HSE06 gives a defect pair of a Ga vacancy and Sc incorporated on the Ga sublattice in hexagonal gallium nitride (charge -2, spin 1/2, about C1 symmetry, nucleus: Ga with 4 N at 1.92 to 1.96 Å, 1.92 Å from the atom with the most spin, the lower in isotropic coupling's size of 2 such) (remark: the isotropic part lacks core polarization) a smallest-magnitude principal value of the ⁶⁹Ga hyperfine tensor of -99.8 MHz, an intermediate-magnitude principal value of the ⁶⁹Ga hyperfine tensor of -103 MHz and a principal value of A(⁶⁹Ga) with the greatest magnitude of -103 MHz.